Calculated properties

rev-vdW-DF2 run on solid Co2Sn2(Me)6(C2)(CO)6 (C2 has SMILES [C-]#[C-]), molecular crystal, space group P-1, 2 formula units per primitive cell finished: shortest intermolecular Sn-O contact = 3.86 Å